DFT results

We ran HSE06 on r²SCAN geometries on an O atom (bonded to 1 Ga and 2 Zn; 4.00 Å from the defect) at interstitial H (charge -1; as a hydroxyl; nearest metals Zn at 2.4 Å, Zn at 2.4 Å, Zn at 2.5 Å, Zn at 2.6 Å and Ga at 2.7 Å) in amorphous GaZnO_x (Ga/Zn = 1/1) (remark: such values missed their lab check; a learned potential made the glass; metals trap two of the electrons; includes a lasting rearrangement of the glass) and found that its electric quadrupole coupling constant C_Q of the O-17 nucleus is 4.93 MHz.
When La in place of Hf in the a-HfO2 stack between TiN(001) electrodes (2.5 angstrom from the electrode's outer atomic plane at interface no. 1, bonding partners 1 N and 5 O, 8.6×10¹³ per square centimetre) is calculated with r²SCAN (remark: one site in one model; includes a wider rearrangement of the stack; not checked against measurements), the formation energy E_form at the metal electrode's Fermi level (chemical potentials from dhcp La and hcp Hf) is -0.41 eV.
We ran r²SCAN on orthorhombic IrSi in Pnma, No. 62 (MnP structure with b < a < c, sheared on the (001) plane in the [010] direction, remaining stresses relaxed to zero) and found that its strain perpendicular to the slip plane at a shear strain of 1.4% is 0.0 %, its strain perpendicular to the slip plane at a shear strain of 3.5% is 0.1 %, its strain perpendicular to the slip plane at a shear strain of 7% is 0.6 %, its strain perpendicular to the slip plane at a shear strain of 10.5% is 1.4 %, its strain perpendicular to the slip plane at a shear strain of 12.2% is 2.4 % and its strain perpendicular to the slip plane at a shear strain of 13% is 3.2 %.
When an F atom (in C5HF6O2; bonded to C; one of 6 alike) of reacted hexafluoroacetylacetone (enol) (split into C5HF6O2 (on In) and H (on O)) on hydroxylated bixbyite In2O3(111) surface with 3.4 bridging OH groups per nm² (at a coverage of 0.56/nm²) is calculated with r²SCAN ΔSCF on r²SCAN+rVV10 geometries (remark: its lab check passed, but had no case like this; other products may be lower), the F 1s binding energy (referenced to the vacuum level of the adsorbate-free surface, calibrated to one measured line) is 692.55 eV.
When the reaction I2* → 2 I* on Si-terminated MnP-type RhSi(011) (axes b < a < c) precovered with 8.8 Cl per nm² (surface cell area 1.58 nm²) is calculated with harmonic transition-state theory on RPBE//rev-vdW-DF2 (remark: the saddle has no imaginary mode on a rigid slab; the reactant is unbound in this method, so this means little), the decadic logarithm of the forward rate coefficient in s⁻¹ at 200 °C is 2.6, the decadic logarithm of the forward rate coefficient in s⁻¹ at 300 °C is 4.3 and the decadic logarithm of the forward rate coefficient in s⁻¹ at 400 °C is 5.4.
We ran r²SCAN on HSE06 geometries on Mg on Al's site next to interstitial H in θ-Al2O3 in C2/m (charge -1, spin 1/2, on the Al site with 6 O at a mean 1.93 Å, about C1 symmetry, nucleus: Mg with 6 O at 1.97 to 2.12 Å, part of the defect, 2.52 Å from the atom with the most spin) (remark: this charge is never the stable one; the isotropic part lacks core polarization) and found that its A_iso(²⁵Mg) is 0.86 MHz and its anisotropic ²⁵Mg hyperfine coupling constant b (A∥ = a + 2b) is -0.14 MHz.
We ran r²SCAN on rhodium at the tin position (Rh_Sn) in rutile SnO2 (overall spin moment 1 μB when the defect charge is 0, 0 μB when it is -1) (remark: this method missed its lab check) and found that its (0/1−) charge transition level above the VBM is 1.65 eV and its (0/1−) charge transition level below the CBM is 0.13 eV.
We ran PBEsol on rescaled r²SCAN geometries on Br migration by the interstitial mechanism in IrAl in Pm-3m (remark: not checked against measurements; the real crystal is probably full of vacancies, unlike this ideal one; the small cell strains the interstitial, raising its energy; the small cell strains the saddle, raising its energy; the path seems to pass a lower site, so the real barrier is higher) and found that its migration energy for three-dimensional diffusion excluding zero-point energy is 1.04 eV and its ZPE-corrected 3D migration barrier (ZPE from r2SCAN) is 1.03 eV.
When a (111)-oriented CaTiO3/CaHfO3 perovskite superlattice (2 and 2 cation planes in turn, stress-free, space group Pc, pseudocubic axes a ≤ b ≤ c, single domain at 0 K and fixed strain) is calculated with LDA (remark: the same calculation in r2SCAN+rVV10 missed its lab check; r2SCAN+rVV10 overestimates undoped CaTiO3's permittivity), the effective dielectric permittivity across the layers for a field swing of ±1 MV/cm is 50.3, the polarization induced by 1 MV/cm normal to the layers, in the stiffer sense is 4.33 μC cm⁻², the stored energy density at 1 MV/cm applied perpendicular to the layers, stiffer field sense is 2.15 J/cm³, the ΔP(1 MV/cm) normal to the layers, softer sense is 4.39 μC cm⁻² and the stored energy density at 1 MV/cm, cross-plane, in the softer sense is 2.19 J/cm³.
We ran r²SCAN+rVV10 on trigonal ZrS2 in P-3m1, No. 164 (1T polytype, shear on the (0001) plane along [1-100], all other stress components relaxed) (remark: the indices depend on the axes' setting, which may be turned 180° about c from the usual one) and found that its strain perpendicular to the slip plane at a shear strain of 1.4% is 0.0 %, its strain perpendicular to the slip plane at a shear strain of 3.5% is 0.2 %, its strain perpendicular to the slip plane at a shear strain of 7% is 0.7 %, its strain perpendicular to the slip plane at a shear strain of 8.8% is 1.1 %, its strain perpendicular to the slip plane at a shear strain of 10.5% is 1.4 % and its strain perpendicular to the slip plane at a shear strain of 14% is 2.0 %.
When magnesium at the aluminum position next to an aluminum vacancy (Mg_Al–V_Al) in AlN (charge -1, spin 3/2, about Cs symmetry, nucleus: N with 2 Al at 1.83 Å and 1 Mg at 2.02 Å, with the most spin) is calculated with DD-PBE0 on HSE06 geometries, the isotropic hyperfine parameter A_iso of ¹⁴N is 9.90 MHz, the axial part b of the ¹⁴N hyperfine interaction (A∥ = a_iso + 2b) is 11.8 MHz, the CQ(¹⁴N) is 5.66 MHz and the net spin within the atom's Voronoi cell is 0.804 electrons.
We ran r²SCAN on a Ga atom (bonded to 5 O; 4.00 Å from the defect) at an O vacancy holding one H (charge -1; as H on metal; the missing O was bonded to 3 Ga; nearest metals Ga at 1.6 Å, Ga at 1.9 Å, Ga at 2.1 Å, Ga at 3.2 Å and Ga at 3.4 Å) in Ga2O3 (amorphous) (remark: such values missed their lab check; a learned potential made the glass; metals trap two of the electrons) and found that its ⁷¹Ga quadrupolar coupling constant C_Q is -10.9 MHz and its asymmetry ηQ of the quadrupole coupling tensor is 0.89.